Q: What does binary-encounter-Bethe (BEB) theory on G0W0 levels//ωB97X-D3(BJ) give for gaseous BH(OEt) (name: ethoxohydridoboron) (remark: not checked against measurements)?
A: The total electron ionization cross section at 50 eV is 9.01 Å², the total electron ionization cross section at 70 eV is 9.64 Å², the total electron ionization cross section at 100 eV is 9.46 Å², the total electron ionization cross section at 200 eV is 7.59 Å², the total electron ionization cross section at 500 eV is 4.49 Å² and the total electron ionization cross section at 1000 eV is 2.73 Å².

Q: What does binary-encounter-Bethe (BEB) theory on G0W0 levels//ωB97X-D3(BJ) give for gaseous Rh(Me-amd)(CO) (name: carbonyl(N,N'-dimethylacetamidinato)rhodium) (remark: not checked against measurements)?
A: The total electron ionization cross section at 50 eV is 25.2 Å², the total electron ionization cross section at 70 eV is 26.7 Å², the total electron ionization cross section at 100 eV is 26.2 Å², the total electron ionization cross section at 200 eV is 21.1 Å², the total electron ionization cross section at 500 eV is 12.6 Å² and the total electron ionization cross section at 1000 eV is 7.69 Å².

Q: What does binary-encounter-Bethe (BEB) theory on G0W0 levels//ωB97X-D3(BJ) give for gaseous ReH (name: rhenium monohydride) (remark: not checked against measurements)?
A: The total electron ionization cross section at 50 eV is 7.79 Å², the total electron ionization cross section at 70 eV is 7.71 Å², the total electron ionization cross section at 100 eV is 7.18 Å², the total electron ionization cross section at 200 eV is 5.45 Å², the total electron ionization cross section at 500 eV is 3.12 Å² and the total electron ionization cross section at 1000 eV is 1.87 Å².

Task: estimate the binary-encounter-Bethe (BEB) theory on Hartree-Fock orbitals with an ωB97M-V threshold result for gaseous Cr(C6H6)(CO)2 (name: (benzene)dicarbonylchromium) (remark: not checked against measurements; a ground state's spin is unsure).
Answer: total electron ionization cross section at 50 eV 18.8 Å², total electron ionization cross section at 70 eV 20.5 Å², total electron ionization cross section at 100 eV 20.5 Å², total electron ionization cross section at 200 eV 17.0 Å², total electron ionization cross section at 500 eV 10.4 Å² and total electron ionization cross section at 1000 eV 6.40 Å²

Q: What does binary-encounter-Bethe (BEB) theory on G0W0 levels//ωB97X-D3(BJ) give for gaseous TiEt (name: ethyltitanium) (remark: not checked against measurements)?
A: The total electron ionization cross section at 50 eV is 12.1 Å², the total electron ionization cross section at 70 eV is 12.3 Å², the total electron ionization cross section at 100 eV is 11.7 Å², the total electron ionization cross section at 200 eV is 9.06 Å², the total electron ionization cross section at 500 eV is 5.27 Å² and the total electron ionization cross section at 1000 eV is 3.19 Å².

Task: estimate the binary-encounter-Bethe (BEB) theory on G0W0 levels//ωB97X-D3(BJ) result for gaseous HfCp(NMe2)3 (name: (cyclopentadienyl)tris(dimethylamido)hafnium) (remark: not checked against measurements).
Answer: total electron ionization cross section at 50 eV 42.2 Å², total electron ionization cross section at 70 eV 44.2 Å², total electron ionization cross section at 100 eV 42.7 Å², total electron ionization cross section at 200 eV 33.6 Å², total electron ionization cross section at 500 eV 19.5 Å² and total electron ionization cross section at 1000 eV 11.8 Å²

Q: What does binary-encounter-Bethe (BEB) theory on G0W0 levels//ωB97X-D3(BJ) give for gaseous HfHCl (name: chlorohydridohafnium) (remark: not checked against measurements; spin-contaminated)?
A: The total electron ionization cross section at 50 eV is 9.73 Å², the total electron ionization cross section at 70 eV is 9.69 Å², the total electron ionization cross section at 100 eV is 9.00 Å², the total electron ionization cross section at 200 eV is 6.74 Å², the total electron ionization cross section at 500 eV is 3.80 Å² and the total electron ionization cross section at 1000 eV is 2.27 Å².

Task: estimate the binary-encounter-Bethe (BEB) theory on G0W0 levels//ωB97X-D3(BJ) result for gaseous Co(CO)4 (name: tetracarbonylcobalt) (remark: not checked against measurements).
Answer: total electron ionization cross section at 50 eV 13.3 Å², total electron ionization cross section at 70 eV 15.1 Å², total electron ionization cross section at 100 eV 15.7 Å², total electron ionization cross section at 200 eV 14.0 Å², total electron ionization cross section at 500 eV 9.15 Å² and total electron ionization cross section at 1000 eV 5.81 Å²

Q: What does binary-encounter-Bethe (BEB) theory on Hartree-Fock orbitals with an ωB97M-V threshold give for gaseous Ni(vtms)(CO)3 (name: tricarbonyl(vinyltrimethylsilane)nickel) (remark: not checked against measurements; its ionization threshold is unsure)?
A: The total electron ionization cross section at 50 eV is 22.5 Å², the total electron ionization cross section at 70 eV is 25.1 Å², the total electron ionization cross section at 100 eV is 25.5 Å², the total electron ionization cross section at 200 eV is 21.9 Å², the total electron ionization cross section at 500 eV is 13.7 Å² and the total electron ionization cross section at 1000 eV is 8.59 Å².

Q: What does binary-encounter-Bethe (BEB) theory on G0W0 levels//ωB97X-D3(BJ) give for gaseous HfI (name: hafnium monoiodide) (remark: not checked against measurements)?
A: The total electron ionization cross section at 50 eV is 12.6 Å², the total electron ionization cross section at 70 eV is 12.0 Å², the total electron ionization cross section at 100 eV is 10.8 Å², the total electron ionization cross section at 200 eV is 7.76 Å², the total electron ionization cross section at 500 eV is 4.25 Å² and the total electron ionization cross section at 1000 eV is 2.50 Å².

Q: What does binary-encounter-Bethe (BEB) theory on G0W0 levels//ωB97X-D3(BJ) give for gaseous P(SH)2 (name: bis(sulfanyl)phosphorus) (remark: not checked against measurements)?
A: The total electron ionization cross section at 50 eV is 12.5 Å², the total electron ionization cross section at 70 eV is 12.5 Å², the total electron ionization cross section at 100 eV is 11.5 Å², the total electron ionization cross section at 200 eV is 8.47 Å², the total electron ionization cross section at 500 eV is 4.67 Å² and the total electron ionization cross section at 1000 eV is 2.76 Å².

Task: estimate the binary-encounter-Bethe (BEB) theory on G0W0 levels//ωB97X-D3(BJ) result for gaseous Co(allyl)(CO)3 (name: (allyl)tricarbonylcobalt) (remark: not checked against measurements).
Answer: total electron ionization cross section at 50 eV 18.3 Å², total electron ionization cross section at 70 eV 20.2 Å², total electron ionization cross section at 100 eV 20.7 Å², total electron ionization cross section at 200 eV 17.8 Å², total electron ionization cross section at 500 eV 11.3 Å² and total electron ionization cross section at 1000 eV 7.08 Å²

Task: estimate the binary-encounter-Bethe (BEB) theory on G0W0 levels//ωB97X-D3(BJ) result for gaseous Ti(OMe)2 (name: dimethoxotitanium) (remark: not checked against measurements).
Answer: total electron ionization cross section at 50 eV 13.5 Å², total electron ionization cross section at 70 eV 14.4 Å², total electron ionization cross section at 100 eV 14.3 Å², total electron ionization cross section at 200 eV 11.7 Å², total electron ionization cross section at 500 eV 7.06 Å² and total electron ionization cross section at 1000 eV 4.33 Å²

Task: estimate the binary-encounter-Bethe (BEB) theory on G0W0 levels//ωB97X-D3(BJ) result for gaseous SiMe(NMe2)2 (name: bis(dimethylamido)(methyl)silicon) (remark: not checked against measurements).
Answer: total electron ionization cross section at 50 eV 23.4 Å², total electron ionization cross section at 70 eV 24.4 Å², total electron ionization cross section at 100 eV 23.5 Å², total electron ionization cross section at 200 eV 18.3 Å², total electron ionization cross section at 500 eV 10.6 Å² and total electron ionization cross section at 1000 eV 6.39 Å²

Task: estimate the binary-encounter-Bethe (BEB) theory on G0W0 levels//ωB97X-D3(BJ) result for gaseous Pt(CO)2(py) (name: dicarbonyl(pyridine)platinum) (remark: not checked against measurements).
Answer: total electron ionization cross section at 50 eV 25.5 Å², total electron ionization cross section at 70 eV 27.1 Å², total electron ionization cross section at 100 eV 26.7 Å², total electron ionization cross section at 200 eV 21.7 Å², total electron ionization cross section at 500 eV 13.0 Å² and total electron ionization cross section at 1000 eV 7.95 Å²

Q: What does binary-encounter-Bethe (BEB) theory on G0W0 levels//ωB97X-D3(BJ) give for gaseous Si(OH) (name: hydroxosilicon) (remark: not checked against measurements)?
A: The total electron ionization cross section at 50 eV is 5.70 Å², the total electron ionization cross section at 70 eV is 5.79 Å², the total electron ionization cross section at 100 eV is 5.48 Å², the total electron ionization cross section at 200 eV is 4.22 Å², the total electron ionization cross section at 500 eV is 2.44 Å² and the total electron ionization cross section at 1000 eV is 1.47 Å².

Task: estimate the binary-encounter-Bethe (BEB) theory on G0W0 levels//ωB97X-D3(BJ) result for gaseous Co(vtms)(CO)2(NO) (name: dicarbonyl(nitrosyl)(vinyltrimethylsilane)cobalt) (remark: not checked against measurements; spin-contaminated).
Answer: total electron ionization cross section at 50 eV 28.3 Å², total electron ionization cross section at 70 eV 30.7 Å², total electron ionization cross section at 100 eV 30.7 Å², total electron ionization cross section at 200 eV 25.6 Å², total electron ionization cross section at 500 eV 15.7 Å² and total electron ionization cross section at 1000 eV 9.75 Å²

Task: estimate the binary-encounter-Bethe (BEB) theory on Hartree-Fock orbitals with an ωB97M-V threshold result for gaseous YCp2(SiH3) (name: bis(cyclopentadienyl)(silyl)yttrium) (remark: not checked against measurements).
Answer: total electron ionization cross section at 50 eV 29.2 Å², total electron ionization cross section at 70 eV 30.3 Å², total electron ionization cross section at 100 eV 29.0 Å², total electron ionization cross section at 200 eV 22.5 Å², total electron ionization cross section at 500 eV 13.0 Å² and total electron ionization cross section at 1000 eV 7.83 Å²

Task: estimate the binary-encounter-Bethe (BEB) theory on G0W0 levels//ωB97X-D3(BJ) result for gaseous La(OH) (name: hydroxolanthanum) (remark: not checked against measurements).
Answer: total electron ionization cross section at 50 eV 10.4 Å², total electron ionization cross section at 70 eV 10.0 Å², total electron ionization cross section at 100 eV 9.13 Å², total electron ionization cross section at 200 eV 6.76 Å², total electron ionization cross section at 500 eV 3.82 Å² and total electron ionization cross section at 1000 eV 2.29 Å²

Task: estimate the binary-encounter-Bethe (BEB) theory on G0W0 levels//ωB97X-D3(BJ) result for gaseous Au(PH3) (name: (phosphine)gold) (remark: not checked against measurements).
Answer: total electron ionization cross section at 50 eV 12.4 Å², total electron ionization cross section at 70 eV 12.6 Å², total electron ionization cross section at 100 eV 12.0 Å², total electron ionization cross section at 200 eV 9.38 Å², total electron ionization cross section at 500 eV 5.48 Å² and total electron ionization cross section at 1000 eV 3.31 Å²

Task: estimate the binary-encounter-Bethe (BEB) theory on G0W0 levels//ωB97X-D3(BJ) result for gaseous WI2 (name: tungsten diiodide) (remark: not checked against measurements).
Answer: total electron ionization cross section at 50 eV 17.5 Å², total electron ionization cross section at 70 eV 17.2 Å², total electron ionization cross section at 100 eV 15.7 Å², total electron ionization cross section at 200 eV 11.5 Å², total electron ionization cross section at 500 eV 6.39 Å² and total electron ionization cross section at 1000 eV 3.78 Å²

Task: estimate the binary-encounter-Bethe (BEB) theory on G0W0 levels//ωB97X-D3(BJ) result for gaseous LuCl (name: lutetium monochloride) (remark: not checked against measurements).
Answer: total electron ionization cross section at 50 eV 8.86 Å², total electron ionization cross section at 70 eV 8.96 Å², total electron ionization cross section at 100 eV 8.52 Å², total electron ionization cross section at 200 eV 6.80 Å², total electron ionization cross section at 500 eV 4.33 Å² and total electron ionization cross section at 1000 eV 2.86 Å²

Task: estimate the binary-encounter-Bethe (BEB) theory on G0W0 levels//ωB97X-D3(BJ) result for gaseous Hf(NMe2)(OEt) (name: (dimethylamido)(ethoxo)hafnium) (remark: not checked against measurements).
Answer: total electron ionization cross section at 50 eV 21.7 Å², total electron ionization cross section at 70 eV 22.5 Å², total electron ionization cross section at 100 eV 21.6 Å², total electron ionization cross section at 200 eV 16.9 Å², total electron ionization cross section at 500 eV 9.86 Å² and total electron ionization cross section at 1000 eV 5.96 Å²

Q: What does binary-encounter-Bethe (BEB) theory on G0W0 levels//ωB97X-D3(BJ) give for gaseous CrCp (name: (cyclopentadienyl)chromium) (remark: not checked against measurements)?
A: The total electron ionization cross section at 50 eV is 17.2 Å², the total electron ionization cross section at 70 eV is 18.0 Å², the total electron ionization cross section at 100 eV is 17.5 Å², the total electron ionization cross section at 200 eV is 14.1 Å², the total electron ionization cross section at 500 eV is 8.44 Å² and the total electron ionization cross section at 1000 eV is 5.17 Å².

Q: What does binary-encounter-Bethe (BEB) theory on G0W0 levels//ωB97X-D3(BJ) give for gaseous Ga(PH3) (name: (phosphine)gallium) (remark: not checked against measurements)?
A: The total electron ionization cross section at 50 eV is 9.94 Å², the total electron ionization cross section at 70 eV is 9.74 Å², the total electron ionization cross section at 100 eV is 8.94 Å², the total electron ionization cross section at 200 eV is 6.72 Å², the total electron ionization cross section at 500 eV is 3.95 Å² and the total electron ionization cross section at 1000 eV is 2.45 Å².

Q: What does binary-encounter-Bethe (BEB) theory on G0W0 levels//ωB97X-D3(BJ) give for gaseous ZrHF2 (name: difluorohydridozirconium) (remark: not checked against measurements)?
A: The total electron ionization cross section at 50 eV is 6.70 Å², the total electron ionization cross section at 70 eV is 7.32 Å², the total electron ionization cross section at 100 eV is 7.41 Å², the total electron ionization cross section at 200 eV is 6.31 Å², the total electron ionization cross section at 500 eV is 3.96 Å² and the total electron ionization cross section at 1000 eV is 2.47 Å².